Calculated properties

Task: estimate the r2SCAN result for NpLaLi2F8 (I-4).
Answer: net magnetization 0.00 μB per atom

Task: estimate the r2SCAN result for InMgSr2 (P4/mmm).
Answer: EFG tensor eigenvalue Vzz for Sr -2.33 ×10²¹ V/m², EFG asymmetry parameter η at the Sr site 0.50, absolute value of eQV_zz/h at the strontium nucleus 17.2 MHz, highest NQR transition frequency for Sr 2.81 MHz, EFG tensor eigenvalue Vzz for Mg -0.73 ×10²¹ V/m² and EFG asymmetry parameter η at the Mg site 0.00